{"compound": "bare GaSb(110)", "system": "reaction Mg (adatom) + Ga (top layer) → Mg (top layer) + Ga (adatom) (incorporation of an adatom), cell cross-section 1.58 nm² parallel to the surface", "method": "RPBE//r2SCAN+rVV10", "remark": "not checked against measurements; includes a rearrangement of the surface", "incorporation energy (negative if favourable) [eV]": -0.26}